First-principles data

crystal, theory, closest S separation at the diffusion saddle point (lowest-barrier hop) [Å], height above the topmost atom of the clean surface at the saddle point of the lowest-barrier hop [Å], "q_Bader(TS), lowest-barrier hop [e]", unsigned Hirshfeld spin moment of the adatom in the transition state for the easiest hop [Bohr magnetons]
single Cu adatom supported on a WS2 monolayer sheet, r2SCAN+rVV10, 2.26, 1.61, 0.30, 0.43